Computed values

Calculations on Zr2S3Se [P-3m1] with rVV10 yield a formation energy of -1.60 eV per atom.
With WC, we obtain for trigonal AuGeAs [No. 156] a formation energy of 0.11 eV per atom.
With HSE06, we obtain for Ta2VC [P63/mmc] a formation energy of -0.28 eV per atom.
Calculations on tetragonal LiBaP [No. 129] with SevenNet-l3i5 (machine-learned potential) yield a formation energy of -0.96 eV per atom.